Simulation summary

Ga₂BaSiS₆ (P1) by r2SCAN => G 20 GPa, E 51 GPa